* Si_Ga substitutional defect near the Al2O3/In0.5Ga0.5As(001) interface (cation-terminated In0.5Ga0.5As face), 3.7 Å beneath interface 1 in In0.5Ga0.5As, upper cation-terminated (001) In0.5Ga0.5As–Al2O3 interface: HSE06 (remark: one site in one model; shallow levels aren't counted) thermodynamically stable charge state for all Fermi levels in the In0.5Ga0.5As gap 1 e